Relaxed structures from a DFT study of these cases:
- a Si dangling bond (backed by three O) with added H near the interface of SiO2 on Si(001) under 1.5% biaxial compression
- a Si dangling bond (backed by three O) near the interface of SiO2 on Si(001) under 1.5% biaxial compression

They can include metastable forms and reference structures, such as a clean host or a free molecule. Learned potentials proposed many of the starting structures, and made any amorphous part.

A periodic cell (H7O69Si133, charge -1), relaxed in r2SCAN:
209
Lattice="10.7253 0 0 0 10.7253 0 0.5164 0.1638 30.357" pbc="T T T"
O 2.745 8.044 0.122
O 8.178 2.645 0.226
Si 1.586 6.943 0.527
Si 4.336 4.033 0.605
Si 3.86 9.157 0.592
Si 1.25 1.249 0.693
Si 7.137 1.503 0.78
Si 9.293 3.713 0.798
Si 7.304 7.234 0.788
Si 8.975 8.922 0.796
Si 2.741 5.296 1.821
Si 2.786 0.024 1.96
Si 8.185 5.41 1.979
Si 0.09 8.041 1.972
Si 5.462 8.072 1.958
Si 5.58 2.712 2.06
Si 8.168 10.662 2.143
Si 10.74 2.55 2.178
Si 4.154 1.35 3.347
Si 1.45 4.001 3.329
Si 4.121 6.63 3.264
Si 1.431 9.404 3.348
Si 6.872 4.079 3.421
Si 9.557 6.664 3.4
Si 6.709 9.402 3.443
Si 9.478 1.23 3.562
Si 2.801 2.684 4.721
Si 5.457 5.374 4.745
Si 2.799 8.013 4.662
Si 8.143 8.027 4.724
Si 5.432 0.031 4.811
Si 8.157 2.685 4.806
Si 0.152 5.33 4.771
Si 0.147 10.658 4.851
Si 1.476 1.342 6.141
Si 4.135 4.021 6.121
Si 1.487 6.703 6.112
Si 6.811 6.705 6.128
Si 4.095 9.357 6.113
Si 6.8 1.362 6.168
Si 9.528 4.004 6.155
Si 9.475 9.336 6.158
Si 0.131 2.664 7.531
Si 5.468 2.703 7.524
Si 2.813 5.37 7.507
Si 8.164 5.353 7.495
Si 10.846 8.011 7.502
Si 5.468 8.054 7.5
Si 2.788 10.71 7.509
Si 8.157 10.726 7.515
Si 4.127 1.346 8.867
Si 9.498 1.334 8.91
Si 1.478 4.016 8.882
Si 6.832 4.028 8.896
Si 4.149 6.711 8.902
Si 9.514 6.676 8.876
Si 1.438 9.375 8.884
Si 6.799 9.401 8.886
Si 8.157 8.03 10.212
Si 2.821 2.688 10.264
Si 8.159 2.687 10.29
Si 10.858 5.339 10.252
Si 5.505 5.373 10.272
Si 2.792 8.059 10.269
Si 10.843 10.714 10.275
Si 5.46 10.767 10.25
Si 1.484 1.339 11.628
Si 4.174 4.027 11.649
Si 1.475 6.668 11.63
Si 6.854 6.716 11.641
Si 4.124 9.443 11.631
Si 9.466 9.358 11.603
Si 6.764 1.379 11.662
Si 9.529 4.026 11.656
Si 10.786 7.973 12.946
Si 5.501 8.107 12.944
Si 8.079 10.681 12.945
Si 10.889 2.674 12.998
Si 2.868 5.376 13.025
Si 8.195 5.376 13.037
Si 5.471 2.738 13.117
Si 2.807 10.769 13.063
Si 9.44 1.301 14.219
Si 1.408 9.303 14.253
Si 1.545 4 14.376
Si 4.23 6.797 14.354
Si 6.777 9.387 14.419
Si 4.13 1.387 14.522
Si 6.857 4.115 14.479
Si 9.507 6.709 14.459
Si 10.729 10.601 15.539
Si 8.231 2.653 15.688
Si 10.937 5.347 15.722
Si 2.785 8.082 15.663
Si 5.71 5.703 15.818
Si 8.144 8.079 15.815
Si 3.009 2.929 15.919
Si 5.481 10.745 15.851
O 1.073 0.899 16.246
Si 9.941 3.644 16.922
Si 4.185 4.564 17.028
Si 1.776 6.494 17.033
Si 7.138 1.153 17.109
Si 3.916 9.508 17.097
Si 9.288 9.625 17.083
Si 0.793 2.016 17.391
O 2.315 2.595 17.431
Si 6.823 7.05 17.471
O 2.987 5.544 17.581
O 8.22 10.755 17.612
H 2.986 10.45 17.778
O 4.959 3.977 18.327
H 9.556 4.025 18.288
O 6.648 1.96 18.437
O 1.109 7.148 18.358
O 9.859 8.895 18.431
Si 5.286 8.437 18.621
O 10.923 1.246 18.681
Si 6.234 3.375 19.1
O 7.495 4.397 19.113
O 9.472 6.352 19.18
Si 10.515 7.596 19.157
Si 7.894 5.961 19.365
O 5.9 9.725 19.459
O 4.699 7.418 19.775
Si 10.711 1.311 20.284
O 5.77 3.142 20.607
O 10.991 8.046 20.628
O 9.153 1.253 20.752
O 0.624 2.7 20.759
O 4.54 0.851 20.926
O 7.608 6.266 20.94
Si 5.547 10.317 20.939
O 0.725 10.711 20.852
O 3.175 3.065 21.171
Si 4.605 2.392 21.434
Si 4.486 7.587 21.388
Si 10.846 9.374 21.542
O 6.913 10.805 21.624
O 1.448 4.995 21.686
O 2.962 7.208 21.737
Si 1.694 3.384 21.751
O 4.818 9.129 21.762
O 9.248 9.578 21.75
Si 8.482 0.273 21.875
O 5.449 6.632 22.25
Si 6.953 6.064 22.428
Si 2.217 6.073 22.616
O 6.895 4.505 22.868
O 0.913 9.202 22.922
O 5.056 2.539 22.973
O 1.432 2.737 23.203
O 8.7 0.849 23.356
O 3.337 5.218 23.406
O 7.711 6.903 23.572
O 1.239 6.742 23.702
Si 6.092 3.462 23.827
H 1.832 3.101 24.001
Si 0.68 8.191 24.164
O 9.836 8.099 24.419
O 7.075 2.462 24.59
Si 7.978 1.15 24.775
O 5.232 4.298 24.906
Si 3.802 5.028 24.937
Si 8.581 7.22 24.927
O 7.029 10.622 25.198
O 1.446 8.753 25.444
O 2.655 4.07 25.566
O 9.05 5.92 25.7
O 3.92 6.456 25.66
O 9.136 1.415 25.856
O 7.771 8.194 25.942
O 5.265 8.726 26.038
Si 6.74 9.39 26.216
H 7.645 4.258 26.29
O 0.799 2.445 26.449
H 2.826 10.606 26.439
Si 4.402 7.545 26.757
Si 2.098 9.382 26.78
Si 1.99 3.435 26.902
Si 10.01 2.148 27.003
Si 8.679 5.003 27.084
O 3.102 8.261 27.39
O 9.439 3.54 27.506
O 3.118 2.535 27.63
O 5.246 4.123 27.749
O 6.852 9.977 27.731
O 1.57 4.638 27.876
O 5.231 6.779 27.909
O 0.958 9.708 27.873
O 5.383 1.423 28.039
O 9.934 5.907 27.973
O 10.116 1.089 28.233
O 7.526 5.51 28.212
Si 4.549 2.778 28.315
Si 5.96 5.427 28.439
Si 6.083 0.18 28.802
Si 11.193 5.417 28.79
Si 10.794 10.533 28.926
O 1.318 6.61 29.547
O 9.695 9.537 29.578
O 4.983 10.008 29.593
H 7.566 7.2 29.707
O 7.115 0.808 29.866
O 4.378 3.018 29.916
O 10.791 4.385 29.987
H 2.276 2.379 30.075
O 5.661 5.301 30.054
O 0.952 0.269 30.206

A periodic cell (H7O69Si133, net moment 1 μB), relaxed in r2SCAN:
209
Lattice="10.7253 0 0 0 10.7253 0 0.5164 0.1638 30.357" pbc="T T T"
O 2.774 8.076 0.134
O 8.183 2.675 0.244
Si 4.353 4.029 0.609
Si 1.625 6.993 0.595
Si 3.892 9.189 0.606
Si 1.271 1.321 0.725
Si 7.14 1.528 0.797
Si 9.283 3.745 0.838
Si 7.329 7.267 0.776
Si 9 8.971 0.767
Si 2.773 5.313 1.837
Si 2.805 0.062 1.963
Si 8.194 5.452 2.003
Si 0.099 8.091 1.988
Si 5.488 8.096 1.966
Si 5.592 2.733 2.082
Si 8.182 10.683 2.143
Si 10.754 2.598 2.205
Si 4.149 6.654 3.278
Si 4.165 1.373 3.367
Si 1.47 4.037 3.354
Si 6.882 4.108 3.439
Si 9.574 6.703 3.416
Si 1.451 9.443 3.361
Si 6.733 9.422 3.454
Si 9.486 1.257 3.568
Si 2.813 2.705 4.742
Si 2.812 8.036 4.668
Si 8.157 8.051 4.746
Si 5.447 0.048 4.821
Si 8.166 2.706 4.819
Si 0.166 5.362 4.787
Si 5.469 5.396 4.767
Si 0.158 10.688 4.862
Si 4.147 4.039 6.14
Si 1.503 6.728 6.126
Si 6.826 6.724 6.147
Si 4.109 9.373 6.124
Si 1.487 1.362 6.159
Si 6.811 1.379 6.182
Si 9.541 4.023 6.166
Si 9.491 9.359 6.173
Si 0.139 2.68 7.546
Si 5.478 2.714 7.539
Si 2.822 5.386 7.522
Si 8.174 5.365 7.51
Si 0.132 8.029 7.517
Si 5.476 8.067 7.515
Si 2.799 10.722 7.522
Si 8.167 10.742 7.53
Si 9.508 1.345 8.926
Si 4.138 1.355 8.882
Si 1.487 4.028 8.897
Si 6.843 4.037 8.911
Si 4.159 6.721 8.918
Si 9.526 6.686 8.889
Si 1.45 9.386 8.899
Si 6.809 9.412 8.899
Si 8.164 8.035 10.224
Si 2.827 2.693 10.277
Si 8.166 2.692 10.305
Si 10.864 5.345 10.266
Si 5.511 5.377 10.286
Si 2.799 8.063 10.286
Si 10.85 10.718 10.29
Si 5.468 10.771 10.265
Si 1.491 1.342 11.642
Si 1.481 6.669 11.646
Si 4.132 9.445 11.645
Si 9.474 9.357 11.617
Si 6.775 1.379 11.678
Si 4.181 4.029 11.664
Si 9.537 4.027 11.671
Si 6.862 6.716 11.654
Si 10.893 2.67 13.014
Si 2.868 5.371 13.04
Si 10.786 7.965 12.963
Si 5.505 8.102 12.955
Si 8.089 10.678 12.961
Si 5.477 2.733 13.128
Si 8.2 5.372 13.051
Si 2.81 10.766 13.075
Si 9.451 1.292 14.241
Si 1.408 9.298 14.263
Si 1.546 3.992 14.395
Si 4.232 6.79 14.363
Si 6.785 9.378 14.427
Si 4.137 1.381 14.53
Si 6.867 4.101 14.49
Si 9.512 6.692 14.481
Si 10.731 10.584 15.564
Si 8.236 2.638 15.709
Si 2.78 8.07 15.668
Si 10.932 5.321 15.755
Si 5.705 5.68 15.821
Si 8.143 8.062 15.828
Si 3.012 2.915 15.93
Si 5.487 10.734 15.853
O 1.077 0.864 16.293
Si 9.948 3.605 16.962
Si 4.179 4.551 17.04
Si 1.774 6.484 17.045
Si 7.138 1.135 17.12
Si 3.916 9.503 17.089
Si 9.282 9.603 17.104
Si 0.815 1.982 17.437
O 2.331 2.576 17.448
Si 6.813 7.021 17.466
O 2.985 5.534 17.592
O 8.223 10.742 17.634
H 2.999 10.438 17.796
O 4.941 3.964 18.348
H 9.549 3.978 18.327
O 6.625 1.931 18.448
O 1.111 7.14 18.375
O 9.847 8.872 18.461
Si 5.26 8.396 18.599
O 11.012 1.21 18.758
Si 6.205 3.339 19.116
O 9.463 6.301 19.137
O 7.467 4.361 19.156
Si 10.497 7.554 19.155
Si 7.886 5.927 19.347
O 5.88 9.649 19.488
O 4.618 7.366 19.717
Si 10.7 1.198 20.338
O 5.727 3.08 20.619
O 9.111 1.101 20.698
O 10.927 7.945 20.661
O 0.557 2.562 20.949
O 7.642 6.262 20.934
O 0.681 10.59 20.937
O 4.527 0.766 20.988
Si 5.504 10.211 20.968
O 3.157 2.941 21.275
Si 4.416 7.485 21.327
Si 4.614 2.304 21.486
Si 10.784 9.249 21.6
O 2.906 7.053 21.697
O 6.867 10.676 21.681
O 4.741 9.017 21.756
O 9.192 9.472 21.837
Si 8.438 0.177 21.859
Si 1.69 3.216 21.89
O 1.397 4.82 21.872
O 5.407 6.517 22.145
Si 6.917 6.011 22.369
Si 2.256 5.935 22.667
O 6.936 4.454 22.83
O 5.145 2.455 23.01
O 0.809 9.032 23.002
O 8.684 0.867 23.297
O 1.691 2.544 23.36
O 3.448 5.138 23.402
O 7.568 6.869 23.584
Si 6.153 3.431 23.825
H 9.798 3.909 23.823
O 1.372 6.621 23.825
H 0.971 2.663 23.983
Si 0.66 8.007 24.235
O 9.845 7.686 24.496
Si 8.024 1.144 24.741
O 7.181 2.514 24.663
O 5.338 4.295 24.922
Si 3.906 5.033 24.937
Si 8.43 7.097 24.933
O 7.087 10.621 25.193
O 1.296 8.662 25.542
O 4.054 6.506 25.576
O 2.771 4.18 25.686
O 8.604 5.688 25.732
O 9.248 1.353 25.775
O 7.785 8.177 25.953
O 5.295 8.785 26.076
Si 6.781 9.413 26.231
H 2.825 10.53 26.283
O 0.753 2.648 26.409
Si 4.44 7.565 26.729
Si 2.086 9.359 26.762
Si 10 2.188 26.927
Si 2.037 3.496 26.924
O 9.172 3.54 27.249
Si 8.831 5.126 27.235
O 3.109 8.235 27.355
O 3.068 2.496 27.664
O 5.191 4.096 27.722
O 6.923 10.012 27.737
O 10.056 5.956 27.923
O 5.275 6.768 27.872
O 1.028 9.818 27.892
O 5.366 1.402 28.017
O 1.628 4.665 27.955
O 7.488 5.342 28.094
O 10.16 1.208 28.205
Si 4.521 2.74 28.321
Si 5.915 5.385 28.411
Si 6.111 0.193 28.804
Si 0.56 5.457 28.861
Si 10.825 10.633 28.922
O 9.722 9.623 29.549
O 1.332 6.662 29.606
O 5.033 9.998 29.59
H 7.571 7.189 29.7
O 7.124 0.873 29.85
O 4.402 3.006 29.918
O 10.686 4.421 29.933
O 5.688 5.276 30.021
H 2.287 2.474 30.124
O 0.947 0.38 30.209

A periodic cell (H7O69Si133, net moment 1 μB), relaxed in r2SCAN:
209
Lattice="10.7253 0 0 0 10.7253 0 0.5164 0.1638 30.357" pbc="T T T"
O 2.84 8.068 0.143
O 8.29 2.656 0.251
Si 4.352 4.057 0.628
Si 1.684 6.996 0.614
Si 3.963 9.174 0.62
Si 1.298 1.247 0.726
Si 7.209 1.533 0.776
Si 7.361 7.221 0.799
Si 9.024 8.918 0.798
Si 9.399 3.714 0.851
Si 2.797 5.316 1.881
Si 2.859 0.035 1.97
Si 5.639 2.736 2.05
Si 8.265 5.415 1.998
Si 0.142 8.075 2.005
Si 5.533 8.068 1.988
Si 8.212 10.667 2.134
Si 0.102 2.554 2.231
Si 4.185 6.645 3.304
Si 4.215 1.373 3.352
Si 1.508 4.02 3.381
Si 6.93 4.089 3.428
Si 9.617 6.682 3.426
Si 1.494 9.429 3.372
Si 6.771 9.412 3.46
Si 9.522 1.228 3.571
Si 2.863 2.691 4.748
Si 2.845 8.024 4.686
Si 8.196 8.037 4.747
Si 5.48 0.04 4.818
Si 8.201 2.685 4.815
Si 0.195 5.342 4.805
Si 5.518 5.377 4.766
Si 0.195 10.669 4.87
Si 4.189 4.029 6.144
Si 1.532 6.714 6.136
Si 6.859 6.716 6.147
Si 4.14 9.371 6.128
Si 1.521 1.353 6.159
Si 6.843 1.366 6.182
Si 9.563 4.006 6.173
Si 9.525 9.344 6.178
Si 0.168 2.667 7.547
Si 5.511 2.702 7.542
Si 2.854 5.372 7.524
Si 8.198 5.355 7.512
Si 0.159 8.015 7.524
Si 5.504 8.059 7.513
Si 2.825 10.713 7.526
Si 8.196 10.729 7.529
Si 4.161 1.35 8.881
Si 9.533 1.335 8.926
Si 1.512 4.02 8.896
Si 6.864 4.032 8.912
Si 4.181 6.717 8.916
Si 9.546 6.677 8.891
Si 1.474 9.378 8.901
Si 6.833 9.404 8.897
Si 8.181 8.027 10.223
Si 2.849 2.686 10.277
Si 8.188 2.687 10.301
Si 10.881 5.334 10.262
Si 5.529 5.372 10.284
Si 2.816 8.053 10.286
Si 10.871 10.709 10.292
Si 5.488 10.764 10.261
Si 1.506 1.341 11.64
Si 1.488 6.661 11.643
Si 9.49 9.349 11.616
Si 4.144 9.444 11.637
Si 6.79 1.38 11.668
Si 4.193 4.03 11.662
Si 9.553 4.022 11.67
Si 6.876 6.711 11.652
Si 5.511 8.098 12.944
Si 8.11 10.685 12.947
Si 10.907 2.67 13.014
Si 2.864 5.359 13.039
Si 8.212 5.368 13.048
Si 10.79 7.949 12.967
Si 5.491 2.735 13.119
Si 2.82 10.762 13.07
Si 9.465 1.297 14.241
Si 4.217 6.793 14.341
Si 1.407 9.297 14.252
Si 1.542 3.989 14.412
Si 6.799 9.388 14.394
Si 4.14 1.393 14.514
Si 6.88 4.099 14.486
Si 9.517 6.676 14.494
Si 10.73 10.575 15.56
Si 8.259 2.645 15.714
Si 2.771 8.071 15.66
Si 10.929 5.306 15.792
Si 5.677 5.672 15.784
Si 8.134 8.074 15.803
Si 5.505 10.749 15.81
Si 2.997 2.894 15.943
O 1.079 0.824 16.326
Si 9.975 3.562 17.006
Si 4.159 4.549 17.023
Si 3.906 9.553 17.026
Si 7.144 1.134 17.095
Si 1.77 6.498 17.064
Si 9.276 9.598 17.096
Si 6.746 7.06 17.391
Si 0.83 1.92 17.494
O 2.34 2.536 17.468
O 2.979 5.536 17.593
O 8.223 10.742 17.627
H 3.001 10.497 17.731
O 4.927 3.964 18.329
O 6.616 1.931 18.417
H 9.582 3.933 18.373
O 1.127 7.162 18.404
O 9.855 8.887 18.457
Si 5.204 8.454 18.555
O 0.337 1.121 18.821
O 7.477 4.385 19.027
O 9.45 6.305 19.024
Si 6.222 3.359 19.054
Si 10.482 7.555 19.145
Si 7.86 5.963 19.174
O 5.856 9.68 19.462
O 4.435 7.485 19.645
Si 10.735 1.127 20.407
O 5.803 3.137 20.582
O 7.527 6.387 20.712
O 10.829 7.894 20.687
O 9.141 1.113 20.767
O 4.522 0.852 20.943
Si 5.471 10.273 20.928
O 0.652 2.483 20.965
O 0.642 10.501 21.067
O 3.219 3.047 21.254
Si 4.285 7.588 21.258
Si 4.664 2.387 21.436
O 2.804 7.157 21.73
O 4.663 9.102 21.711
Si 10.662 9.165 21.672
O 6.822 10.748 21.653
O 1.419 4.851 21.776
O 9.072 9.448 21.809
Si 8.394 0.185 21.885
Si 1.732 3.252 21.867
O 5.289 6.569 21.987
Si 6.844 6.221 22.163
Si 2.221 5.953 22.639
O 6.943 4.715 22.765
O 5.225 2.571 22.955
O 0.512 8.866 23.144
O 7.497 7.282 23.199
O 1.575 2.635 23.349
O 8.617 0.794 23.361
O 3.435 5.156 23.365
Si 6.227 3.598 23.704
O 1.33 6.513 23.851
H 2.009 3.054 24.099
Si 0.456 7.772 24.336
O 7.375 2.8 24.489
O 9.705 7.187 24.599
Si 7.979 1.324 24.741
Si 8.118 7.413 24.69
O 5.391 4.393 24.856
Si 3.909 5.056 24.898
O 6.769 0.361 25.263
H 6.791 5.646 25.281
O 7.94 8.834 25.447
O 2.804 4.101 25.606
O 7.354 6.344 25.643
O 4.066 6.51 25.555
O 1.048 8.394 25.69
O 9.175 1.437 25.818
O 5.393 8.783 25.989
H 2.55 10.391 26.032
Si 6.735 9.694 26.105
O 0.741 2.661 26.456
Si 4.528 7.586 26.677
Si 1.993 9.218 26.716
Si 2.036 3.51 26.909
Si 10.024 2.12 27.006
O 3.186 8.258 27.261
Si 8.878 4.962 27.392
O 9.231 3.376 27.638
O 3.064 2.524 27.666
O 5.169 4.128 27.722
O 6.92 10.082 27.673
O 5.338 6.791 27.836
O 1.667 4.748 27.869
O 1.132 9.67 27.998
O 5.349 1.432 28.07
O 10.029 5.912 28.103
O 10.245 1.017 28.156
O 7.503 5.24 28.216
Si 4.506 2.775 28.344
Si 5.923 5.4 28.427
Si 6.148 0.225 28.804
Si 0.634 5.446 28.9
Si 10.877 10.498 28.96
O 1.421 6.658 29.615
O 9.748 9.508 29.564
O 5.123 9.992 29.616
H 7.595 7.171 29.72
O 7.201 0.9 29.811
O 4.363 3.055 29.933
O 10.903 4.361 30.003
O 5.625 5.334 30.028
H 2.288 2.347 30.065
O 0.926 0.288 30.28

A periodic cell (H7O69Si133, charge +1), relaxed in r2SCAN:
209
Lattice="10.7253 0 0 0 10.7253 0 0.5164 0.1638 30.357" pbc="T T T"
O 2.772 8.087 0.103
O 8.204 2.669 0.21
Si 4.41 4.053 0.609
Si 1.631 7.011 0.61
Si 3.886 9.203 0.593
Si 1.288 1.413 0.705
Si 7.167 1.535 0.817
Si 9.296 3.752 0.809
Si 7.351 7.306 0.77
Si 9.043 8.992 0.791
Si 2.791 5.317 1.818
Si 2.778 0.073 1.932
Si 8.211 5.47 1.972
Si 0.123 8.104 2.018
Si 5.494 8.121 1.951
Si 5.622 2.752 2.094
Si 10.75 2.625 2.21
Si 8.208 10.701 2.16
Si 4.156 1.388 3.34
Si 1.479 4.058 3.348
Si 4.159 6.67 3.264
Si 6.91 4.131 3.439
Si 9.574 6.71 3.415
Si 6.737 9.439 3.45
Si 1.463 9.466 3.374
Si 9.499 1.28 3.583
Si 2.815 2.718 4.732
Si 2.824 8.048 4.666
Si 8.154 8.061 4.741
Si 5.44 0.067 4.805
Si 8.174 2.725 4.828
Si 0.17 5.375 4.786
Si 5.479 5.412 4.756
Si 0.167 10.707 4.873
Si 4.151 4.055 6.127
Si 1.504 6.745 6.122
Si 6.826 6.738 6.147
Si 4.114 9.389 6.121
Si 1.494 1.381 6.163
Si 6.803 1.395 6.174
Si 9.547 4.039 6.173
Si 9.489 9.373 6.168
Si 0.14 2.692 7.55
Si 5.471 2.729 7.535
Si 2.82 5.397 7.513
Si 8.171 5.378 7.51
Si 0.128 8.042 7.513
Si 5.475 8.08 7.514
Si 2.799 10.734 7.521
Si 8.158 10.753 7.522
Si 4.132 1.37 8.881
Si 9.501 1.355 8.92
Si 1.486 4.043 8.895
Si 6.835 4.049 8.908
Si 4.152 6.733 8.912
Si 9.521 6.701 8.888
Si 1.443 9.399 8.895
Si 6.804 9.424 8.897
Si 8.154 8.045 10.223
Si 5.46 0.058 10.262
Si 2.815 2.702 10.277
Si 8.155 2.7 10.3
Si 5.5 5.387 10.284
Si 10.855 5.354 10.263
Si 2.789 8.073 10.279
Si 10.837 10.726 10.288
Si 1.472 1.351 11.641
Si 1.468 6.682 11.639
Si 9.459 9.367 11.62
Si 4.117 9.459 11.638
Si 6.767 1.385 11.676
Si 4.168 4.036 11.661
Si 9.523 4.035 11.664
Si 6.848 6.727 11.652
Si 5.49 8.119 12.949
Si 10.861 2.67 13.013
Si 2.848 5.378 13.031
Si 8.184 5.377 13.046
Si 10.771 7.972 12.96
Si 8.073 10.684 12.969
Si 5.463 2.735 13.122
Si 2.791 10.773 13.072
Si 9.422 1.298 14.264
Si 4.208 6.806 14.344
Si 1.38 9.313 14.262
Si 1.514 3.997 14.377
Si 6.762 9.389 14.437
Si 4.122 1.383 14.525
Si 6.852 4.1 14.482
Si 9.493 6.698 14.476
Si 10.705 10.585 15.583
Si 8.194 2.637 15.735
Si 10.901 5.315 15.748
Si 2.75 8.075 15.653
Si 5.685 5.688 15.786
Si 8.124 8.065 15.828
Si 2.987 2.927 15.896
Si 5.463 10.743 15.873
O 1.056 0.855 16.319
Si 9.916 3.604 16.97
Si 4.151 4.567 16.989
Si 1.747 6.483 17.021
Si 3.888 9.49 17.086
Si 9.249 9.601 17.123
Si 7.099 1.14 17.172
Si 0.81 2.001 17.436
O 2.321 2.599 17.425
Si 6.797 6.993 17.448
O 2.966 5.545 17.573
O 8.197 10.746 17.665
H 2.982 10.406 17.832
O 4.921 3.96 18.282
H 9.505 3.971 18.336
O 1.075 7.129 18.355
O 6.583 1.913 18.527
O 9.804 8.858 18.488
Si 5.237 8.354 18.569
O 0.346 1.254 18.798
Si 6.111 3.333 19.143
O 9.429 6.266 19.132
Si 10.462 7.52 19.14
O 7.384 4.341 19.269
Si 7.847 5.908 19.347
O 5.845 9.605 19.483
O 4.61 7.311 19.696
Si 10.666 1.129 20.336
O 9.059 0.966 20.591
O 5.473 3.122 20.608
O 10.911 7.875 20.658
O 7.631 6.312 20.935
O 0.653 10.524 20.933
O 4.51 0.715 21.022
Si 5.46 10.143 20.96
O 0.416 2.453 21.114
Si 4.393 7.421 21.296
Si 4.534 2.236 21.561
O 3.001 2.711 21.643
Si 10.778 9.174 21.592
O 2.889 6.959 21.66
O 4.684 8.955 21.745
O 6.833 10.566 21.699
Si 8.405 10.794 21.769
O 1.361 4.752 21.912
O 9.184 9.389 21.859
Si 1.505 3.139 22.061
O 5.377 6.466 22.144
Si 6.906 6.013 22.351
Si 2.259 5.868 22.659
O 6.964 4.44 22.79
O 5.227 2.382 23.032
O 0.821 8.977 22.994
O 8.68 0.853 23.179
O 3.444 5.045 23.396
O 1.109 2.647 23.589
O 7.514 6.857 23.603
Si 6.197 3.428 23.795
O 1.443 6.579 23.852
Si 0.677 7.945 24.223
H 1.679 3.003 24.284
O 9.864 7.572 24.415
Si 8.071 1.166 24.609
H 10.282 1.8 24.682
O 7.26 2.532 24.652
O 5.381 4.275 24.901
Si 3.958 5.03 24.917
Si 8.443 7.053 24.908
O 7.355 10.672 25.343
O 9.607 1.586 25.381
O 4.125 6.512 25.52
O 1.246 8.614 25.557
O 2.821 4.159 25.684
O 8.587 5.641 25.709
O 7.9 8.169 25.958
O 5.417 8.8 26.019
H 2.801 10.511 26.157
Si 6.906 9.393 26.284
O 0.86 2.712 26.582
Si 4.533 7.584 26.666
Si 2.112 9.34 26.711
Si 10.096 2.244 26.928
Si 2.182 3.553 27.028
O 9.124 3.481 27.175
Si 8.862 5.105 27.209
O 3.196 8.259 27.268
O 3.202 2.506 27.685
O 5.304 4.104 27.701
O 10.167 5.862 27.813
O 5.368 6.778 27.8
O 6.984 9.948 27.797
O 10.007 1.019 27.936
O 1.106 9.817 27.879
O 5.498 1.396 27.98
O 1.814 4.737 28.039
O 7.576 5.356 28.131
Si 4.67 2.738 28.323
Si 5.988 5.409 28.408
Si 6.16 0.172 28.83
Si 10.846 10.641 28.849
Si 0.619 5.458 28.868
O 1.278 6.703 29.637
O 9.819 9.637 29.571
O 5.022 10.019 29.568
H 7.605 7.253 29.685
O 7.159 0.838 29.887
O 4.555 2.993 29.91
O 10.698 4.375 29.863
O 0.94 0.695 29.974
O 5.71 5.322 30.003
H 2.431 2.641 30.269
